Simulation summary

r2SCAN+rVV10 run on OH on monoclinic HfO2(001) after fluorination to 7.6 bridging F per square nanometre, coverage 0.95 per nm², intact (remark: one of several forms of this termination; the surface is metastable, as it has a lower form) finished: shortest bond from adsorbate O to surface Hf = 2.11 Å, largest change in O-H bond length on adsorption = -0.006 Å